Task: estimate the HSE result for a (11-20)-oriented surface of TiZr2HfN4 (space group P-6m2) (film thickness 7.7 Å) (remark: doubtful: it includes the strain energy of another functional's geometry).
Answer: surface energy per unit area 2.51 J/m^2

Q: What does LDA give for a (110)-oriented surface of MoWNbTa (space group P4mm) (film thickness 6.8 Å) (remark: doubtful: it includes the strain energy of another functional's geometry)?
A: The surface energy per unit area is 3.22 J/m^2.

Q: What does r²SCAN+D4 give for the (010) surface of Al3BNP3 (space group Cm) (8.7 Å film)?
A: The surface energy per unit area is 0.72 J/m^2.

Q: What does HSE give for a (100)-oriented surface of GaRhSr (space group P4/nmm) (film thickness 4.4 Å) (remark: doubtful: it includes the strain energy of another functional's geometry)?
A: The surface energy per unit area is 0.95 J/m^2.

Task: estimate the r²SCAN result for a (10-10)-oriented surface of GaCu3Ca2 (space group P6_3/mmc) (film thickness 9.2 Å).
Answer: surface energy per unit area 0.78 J/m^2

Q: What does PET-OMAD-S (machine-learned potential) give for a (10-10)-oriented surface of Au5Ba (space group P6/mmm) (film thickness 8.0 Å)?
A: The surface energy per unit area is 1.06 J/m^2.

Task: estimate the GGA-PBEsol result for the (010) surface of CsRb4F5 (space group C2/m) (8.0 Å film).
Answer: surface energy per unit area 0.31 J/m^2

Task: estimate the HSE result for a (110)-oriented surface of Ru2V3 (space group P4/mmm) (film thickness 8.4 Å) (remark: doubtful: it includes the strain energy of another functional's geometry).
Answer: surface energy per unit area 2.83 J/m^2